Simulation summary

gas-phase dissociation Ir(acac)(chd) → Ir(acac) + chd, acac: acetylacetonato, chd: 1,3-cyclohexadiene
functional: ωB97M-V//ωB97X-D3(BJ)
remark: not checked against measurements
bond dissociation energy at 0 K: 4.22 eV

the gas-phase dissociation Rh(PF3)2 → Rh(PF3) + PF3
functional: B2GP-PLYP-D3(BJ)//ωB97X-D3(BJ)
remark: not checked against measurements
bond dissociation energy at 0 K: 1.61 eV

splitting of a free WO2F molecule into neutral WO2 and F fragments
functional: B2GP-PLYP-D3(BJ)//ωB97X-D3(BJ)
remark: not checked against measurements
bond dissociation energy at 0 K: 6.23 eV

gas-phase dissociation SiH3(hmds) → SiH3 + hmds, hmds: bis(trimethylsilyl)amido
functional: B2GP-PLYP-D3(BJ)//ωB97X-D3(BJ)
remark: not checked against measurements
bond dissociation energy at 0 K: 4.63 eV

the gas-phase dissociation InMe2(SMe) → InMe2 + SMe
functional: PBE0-D3(BJ)//ωB97X-D3(BJ)
remark: not checked against measurements
bond dissociation energy at 0 K: 3.06 eV

splitting of a free FNO2 molecule into neutral FNO and O fragments
functional: PBE0-D3(BJ)//ωB97X-D3(BJ)
remark: not checked against measurements
bond dissociation energy at 0 K: 3.12 eV

splitting of a free SBr2 molecule into neutral SBr and Br fragments
functional: ωB97M-V//ωB97X-D3(BJ)
remark: not checked against measurements
bond dissociation energy at 0 K: 2.02 eV

gas-phase dissociation HfCp2(NH2) → HfCp(NH2) + Cp
functional: r2SCAN-D4//ωB97X-D3(BJ)
remark: not checked against measurements
bond dissociation energy at 0 K: 4.66 eV

splitting of a free WOS molecule into neutral WO and S fragments
functional: CCSD(T)//ωB97X-D3(BJ)
remark: not checked against measurements; some of this molecule's thresholds have a large triples correction; a ground state's spin is unsure
bond dissociation energy at 0 K: 4.69 eV

the gas-phase dissociation SiMe2(OMe) → SiMe(OMe) + CH3
functional: PBE0-D3(BJ)//ωB97X-D3(BJ)
remark: not checked against measurements
bond dissociation energy at 0 K: 2.33 eV

gas-phase dissociation Hf(NH2)(NMe2)3 → Hf(NH2)(NMe2)2 + NMe2
functional: B2GP-PLYP-D3(BJ)//ωB97X-D3(BJ)
remark: not checked against measurements
bond dissociation energy at 0 K: 4.15 eV

splitting of a free SiH3(SH) molecule into neutral SiH2(SH) and H fragments
functional: PBE0-D3(BJ)//ωB97X-D3(BJ)
remark: not checked against measurements
bond dissociation energy at 0 K: 3.61 eV

the gas-phase dissociation IrO2I → IrOI + O
functional: CCSD(T)//ωB97X-D3(BJ)
remark: not checked against measurements; some of this molecule's thresholds have a large triples correction; includes a large, rough spin-orbit shift; a ground state's spin is unsure
bond dissociation energy at 0 K: 5.31 eV

gas-phase dissociation Y(EtCp) → Y + EtCp
functional: ωB97M-V//ωB97X-D3(BJ)
remark: not checked against measurements; a ground state's spin is unsure; an atom's spin-orbit lowering may be too small
bond dissociation energy at 0 K: 4.00 eV

splitting of a free CH2Cl2 molecule into neutral CH2Cl and Cl fragments
functional: B2GP-PLYP-D3(BJ)//ωB97X-D3(BJ)
remark: not checked against measurements
bond dissociation energy at 0 K: 3.24 eV

gas-phase dissociation Si(NH2)(OMe) → Si(OMe) + NH2
functional: B2GP-PLYP-D3(BJ)//ωB97X-D3(BJ)
remark: not checked against measurements
bond dissociation energy at 0 K: 4.39 eV

vapor-phase SiCl2(OH)2 splitting into neutral SiCl2(OH) and OH fragments
functional: r2SCAN-D4//ωB97X-D3(BJ)
remark: not checked against measurements
bond dissociation energy at 0 K: 5.41 eV

gas-phase dissociation GaMe2(iPr) → GaMe(iPr) + CH3
functional: PBE0-D3(BJ)//ωB97X-D3(BJ)
remark: not checked against measurements
bond dissociation energy at 0 K: 3.09 eV

gas-phase dissociation SiMe2(iBu) → SiMe2 + iBu
functional: ωB97M-V//ωB97X-D3(BJ)
remark: not checked against measurements
bond dissociation energy at 0 K: 2.45 eV

reaction CrCl(g) → Cr(g) + Cl(g)
functional: r2SCAN-D4//ωB97X-D3(BJ)
remark: not checked against measurements
bond dissociation energy at 0 K: 3.84 eV

the gas-phase dissociation nPrCOOH → CH3CH2CHC(O)OH + H, parent molecule: butyric acid
functional: r2SCAN-D4//ωB97X-D3(BJ)
remark: not checked against measurements
bond dissociation energy at 0 K: 3.71 eV

gas-phase dissociation RuMe(CO) → Ru(CO) + CH3
functional: CCSD(T)//ωB97X-D3(BJ)
remark: not checked against measurements; some of this molecule's thresholds have a large triples correction
bond dissociation energy at 0 K: 2.38 eV

gas-phase dissociation Cu(acac)(CNMe) → Cu(acac) + CNMe, CNMe: methyl isocyanide, acac: acetylacetonato
functional: ωB97M-V//ωB97X-D3(BJ)
remark: not checked against measurements
bond dissociation energy at 0 K: 1.66 eV

gas-phase dissociation Si(nBu)Cl3 → SiCl3 + nBu
functional: r2SCAN-D4//ωB97X-D3(BJ)
remark: not checked against measurements
bond dissociation energy at 0 K: 3.54 eV

the gas-phase dissociation GaMe2Et → GaMe2 + C2H5
functional: ωB97M-V//ωB97X-D3(BJ)
remark: not checked against measurements
bond dissociation energy at 0 K: 3.00 eV

gas-phase dissociation Ru(allyl)I → RuI + allyl
functional: CCSD(T)//ωB97X-D3(BJ)
remark: not checked against measurements
bond dissociation energy at 0 K: 3.26 eV

gas-phase dissociation InMe2(GeH3) → InMe(GeH3) + CH3
functional: PBE0-D3(BJ)//ωB97X-D3(BJ)
remark: not checked against measurements
bond dissociation energy at 0 K: 2.56 eV

vapor-phase Co(CO)(NO) splitting into neutral Co(NO) and CO fragments
functional: ωB97M-V//ωB97X-D3(BJ)
remark: not checked against measurements; unsure, as CCSD(T) disagrees; spin-contaminated; a ground state's spin is unsure; lacks the spin-orbit correction
bond dissociation energy at 0 K: 1.64 eV

the gas-phase dissociation CoH(CO)4 → CoH(CO)3 + CO
functional: r2SCAN-D4//ωB97X-D3(BJ)
remark: not checked against measurements
bond dissociation energy at 0 K: 1.87 eV

vapor-phase Ru(CO)(NH3) splitting into neutral Ru(CO) and NH3 fragments
functional: CCSD(T)//ωB97X-D3(BJ)
remark: not checked against measurements
bond dissociation energy at 0 K: 1.27 eV

the gas-phase dissociation RuF4 → RuF3 + F
functional: r2SCAN-D4//ωB97X-D3(BJ)
remark: not checked against measurements
bond dissociation energy at 0 K: 3.97 eV

gas-phase dissociation Ru(EtCp)Et → RuEt + EtCp
functional: r2SCAN-D4//ωB97X-D3(BJ)
remark: not checked against measurements; a species has a lower, rearranged form
bond dissociation energy at 0 K: 4.11 eV